With hybrid DFT (HSE06), we obtain for BeCd5S4Te2 [P3m1, No. 156] a formation energy of -0.66 eV per atom.

Calculations on Hf5Tl2N3 [R-3m] with DFT (r2SCAN) yield a density of 14.18 g/cm³, a mean distance to the nearest neighbour of 2.418 Å, a lattice constant a of 3.222 Å, a lattice constant c of 52.51 Å and a mean distance from the Tl site to its 12 nearest neighbours of 3.156 Å.

With hybrid DFT (HSE06), we obtain for MgTiCuGa [Pmmm, No. 47] a calculated band gap of 0.00 eV.

With ωB97X, we obtain for HCl3 [P2_1/m, No. 11] an onset of strong absorption (10 per μm) of 9.474 eV, a reflectance at 589 nm of 4.269 %, a refractive index at 589 nm of 1.521, an extinction coefficient at 589 nm of 0.000, a refractive index at 193 nm of 1.605 and an extinction coefficient at 193 nm of 0.000.